solid Zn2(C17H32N3)2(Et)2 (C17H32N3 has SMILES CCN(CC)C(=NC1CCCCC1)[N-]C1CCCCC1), molecular crystal, space group P-1 | rev-vdW-DF2 (remark: this method missed its lab check on differences between like compounds; melting and decomposition are ignored; this method overstates metal-organics' vapor pressures, on average over tenfold; a very soft mode may overstate the entropy and pressure; this functional's sublimation energies depend on the pseudopotentials) | decadic logarithm of the saturation pressure p_sat in Pa at 25 °C -7.4 | decadic logarithm of the saturation pressure p_sat in Pa at 125 °C -0.3 | decadic logarithm of the saturation pressure p_sat in Pa at 175 °C 2.1 | decadic logarithm of the saturation pressure p_sat in Pa at 225 °C 3.9 | temperature for a sublimation pressure of 1 Torr 449 K